{"formula": "4H-silicon carbide", "case": "interstitial Rh, 4H polytype, charge +2, spin 1/2, about Cs symmetry, nucleus: C with 4 Si at 1.88 to 1.99 Å and 1 Rh at 2.32 Å, 2.32 Å from the atom with the most spin", "xc": "r²SCAN on HSE06 geometries", "remark": "in a test radical the isotropic part was over 25% off the all-electron value", "¹³C Fermi contact term a [MHz]": 66.4, "dipolar ¹³C hyperfine coupling constant T (A∥ = a_iso + 2T) [MHz]": 11.3}
{"formula": "gas-phase reaction Rh(Me-amd)(CO)2 + CH3 → Rh(CH3NC(CH2)NCH3)(CO)2 + CH4", "case": "Me-amd: N,N'-dimethylacetamidinate", "xc": "PBE0-D3(BJ)//ωB97X-D3(BJ)", "remark": "the same calculation in ωB97M-V missed its lab check on activation energies", "enthalpic barrier at 298 K from infinitely separated reactants along the doublet reaction path [kJ mol⁻¹]": 24.7}
{"formula": "aqueous reaction of water with the SiGe model cluster GeH2(SiH3)-SiH3 that breaks the Ge–Si bond", "case": "1 further explicit water, in pure water, direct path with no adduct", "xc": "r²SCAN-D4/SMD//B3LYP-D4", "remark": "this method missed its lab check", "ΔGRC relative to isolated reactants (T = 25 °C) [kJ mol⁻¹]": 17.6, "relative free energy of the TS (Ge-O formation, Ge-Si cleavage and H transfer, separated reactants = 0, 25 °C) [kJ mol⁻¹]": 201.2, "Gibbs energy ΔG of the post-reactive complex relative to the reactants at infinite separation (25 °C) [kJ mol⁻¹]": 33.2}
{"formula": "substitutional F at the O site in low-density amorphous InGaZnO4 (ρ = 4.75 g/cm³)", "case": "at an O site originally bonded to Ga at 1.88 Å, Zn at 2.01 Å, In at 2.26 Å, In at 2.45 Å", "xc": "HSE06 hybrid DFT", "remark": "a learned potential made the glass; not checked against measurements; one site in one model; includes a lasting rearrangement of the glass", "Fermi level, counted upwards from the conduction band minimum, at which the ion takes two electrons and parts into a neutral O vacancy and a distant ion (charge +1) [eV]": 0.55}
{"formula": "reaction Ti(N(CH3)2)3(Cp)* → Ti(CH3NCH2)(N(CH3)2)2(Cp)* + H* on Si/Ti-terminated C54-TiSi2(131) (axes a < b < c)", "xc": "r²SCAN+rVV10//rev-vdW-DF2", "remark": "the same calculation in rev-vdW-DF2 missed its lab check; an adsorbate's ring lies on the surface, and has nearly left its metal; the barrier may be too low, as DFT didn't follow the whole path", "barrier height from the adsorbed reactant to the transition state [eV]": 1.10}
{"formula": "In at the Cu(111)/C-terminated 3C-SiC(-1-1-1) coincidence interface", "case": "one solute atom per 0.72 nm², matched at 13:9 surface cells, rotated by 13.9°, SiC strained by -1.4% and -1.4%", "xc": "r2SCAN meta-GGA", "remark": "not checked against measurements; an idealized interface, with no sites tried inside the SiC; includes a transfer of charge that parted faces wouldn't have", "E_seg^FS, solute from a bulk substitutional site in Cu to the SiC fracture surface (negative = binding) [eV]": -1.62}
{"formula": "Cu(P(CH3)3)(acac) adsorbed on Al-terminated θ-CuAl2(001) precovered with 5.5 C2H5 per nm²", "case": "1.83 nm² cell, acac: acetylacetonate", "xc": "rev-vdW-DF2", "remark": "the surface itself rearranges; an adsorbed state may be short-lived; it may split as it lands", "net Bader charge of the adsorbate [e]": 0.04, "adsorption-induced work function shift Δφ [eV]": -0.18, "maximum harmonic vibrational wavenumber of the adsorbate [cm⁻¹]": 3095}
{"formula": "gallium zinc oxide (amorphous, 1 Ga per 2 Zn)", "case": "O atom (neighbours Ga at 1.87 Å (which has 4 O), Zn at 1.90 Å (4 O), Zn at 2.03 Å (4 O); 3.64 Å from the defect) at an O vacancy (charge 0; the missing O was bonded to 1 Ga and 2 Zn; nearest metals Zn at 1.3 Å, Ga at 1.6 Å, Zn at 2.2 Å, Zn at 3.4 Å and Ga at 3.4 Å), 1 eV broadening, energy scale calibrated to ZnO's measured peak", "xc": "r²SCAN with half a core hole", "remark": "such values missed their lab check; a learned potential made the glass", "photon energy at which the O K-edge absorption cross section first reaches 0.25 Mb [eV]": 532.02, "intensity-weighted mean energy of the O K-edge absorption (528–548 eV) [eV]": 538.75, "1st peak energy in O K-XANES (of 3 peaks) [eV]": 534.4, "O K-edge absorption peak energy (2nd of 3 peaks) [eV]": 537.0, "O K-edge XANES peak position (peak 3 of 3) [eV]": 540.9}
{"formula": "TiF adsorbed on Al-terminated Al3Ti(110) precovered with 10.7 C per nm²", "case": "1.4 nm² cell", "xc": "rev-vdW-DF2", "remark": "the surface itself rearranges; the layer has a lower arrangement that the search missed; may include a further rebuilding of the surface", "minimum adsorbate–surface Ti–Al distance [Å]": 2.60, "minimum Ti-Ti bond length between adsorbate and surface [Å]": 3.18, "minimum adsorbate–surface F–Al distance [Å]": 1.78, "d(Ti–F) in the adsorbate [Å]": 2.09}
{"formula": "α-quartz GeO2", "sg": "P3121", "case": "F on O's site next to F on O's site, charge +1, spin 1/2, about C1 symmetry, nucleus: Ge with 3 O at 1.73 to 2.08 Å, part of the defect and with the most spin", "xc": "HSE06 hybrid DFT", "remark": "this charge is never the stable one; the isotropic part lacks core polarization", "⁷³Ge Fermi contact hyperfine interaction [MHz]": -994, "uniaxial part (A∥ − A_iso)/2 of the Ge-73 hyperfine tensor [MHz]": -17.2}
{"formula": "otherwise saturated H/Si(001)-(2×1) surface", "case": "reaction C3H7* → H* + C3H6(g) (β-hydride elimination; the group's β H atom goes to the Si atom that bore the alkyl) at the two atoms of one dimer (Si-C3H7 and Si-H), 2.36 nm² cell", "xc": "transition-state theory on rev-vdW-DF2//r²SCAN+rVV10", "remark": "not checked against measurements", "log10 of the first-order rate constant for barrier crossing in 1/s at 400 °C": -7.9, "log10 of the first-order rate constant for barrier crossing in 1/s at 600 °C": -2.9, "log10 of the first-order rate constant for barrier crossing in 1/s at 800 °C": 0.2, "log10 of the first-order rate constant for barrier crossing in 1/s at 1000 °C": 2.4}
{"formula": "thermal ALD of Ni on Ni(111) from Ni(tmeda)Cl2, then H2", "case": "doses: 10 Pa for 2 s then 100 Pa for 10 s, with 5 s purges, tmeda: tetramethylethylenediamine", "xc": "a mean-field microkinetic model on optB88-vdW//rev-vdW-DF2 (worse than guessing on published processes)", "remark": "this model missed its lab check; the model has no sink for the precursor's carbon, so any that stays limits growth; self-limited growth", "net Ni atom uptake per ALD cycle at 200 °C [atoms/nm²]": 1.5, "net Ni atom uptake per ALD cycle at 300 °C [atoms/nm²]": 3.0, "net Ni atom uptake per ALD cycle at 400 °C [atoms/nm²]": 3.7}
{"formula": "hydroxylated β-Ga2O3(010) surface (5.8 terminal OH nm⁻², 5.8 bridging OH nm⁻²)", "case": "reaction O-H* + GaBr3 → O-GaBr2* + HBr (first ligand exchange), 1.37 nm² cell", "xc": "RPBE//r²SCAN+rVV10", "remark": "r2SCAN+rVV10 missed its lab check on barriers; a lower path may exist; the path ends above the lowest product, and the step's own rise may be far lower; the saddle may be that of another motion", "overall activation energy, largest rise from any state to a later one, with desorption included [eV]": 0.75}
{"formula": "zinc-blende gallium(III) phosphide", "case": "Os-on-Ga substitution, net spin 2 μB at charge -1 and 3 μB at charge -2", "xc": "DD-r²SCAN", "remark": "the spin is unsure; such values missed their lab check", "emission bandwidth at 0 K for electron capture by a center of charge -1 [eV]": 0.14, "emission FWHM at 0 K for hole capture in charge state -2 [eV]": 0.14}
{"formula": "Pca2₁ HfO2 with Y on 6.25% and Ta on 6.25% of the cation sites", "case": "(001) film at -2% biaxial strain, one quasi-random Hf28Y2Ta2O64 cell, uniform polarization reversal with oxygen crossing the cation planes, through Pbcm", "xc": "r2SCAN meta-GGA", "remark": "the same calculation in r2SCAN+rVV10 missed its lab check; real films switch at far lower fields", "intrinsic Ec from the steepest slope of the path (forward) [MV/cm]": 21.4, "backward intrinsic coercive field (maximum-slope estimate from the switching path) [MV/cm]": 21.7}
{"formula": "hexagonal lanthana", "sg": "P-3m1", "case": "Ge-on-La substitution, net spin 0 μB at charge +1 and 1 μB at charge 0", "xc": "HISS", "remark": "one charge is never the lowest (negative U); the carrier changes its orbital on the way; the host also self-traps holes; from an extrapolated curve; such barriers missed their lab check, and real ones can be far lower", "Marcus barrier for hole capture in charge state 0 [eV]": 0.84}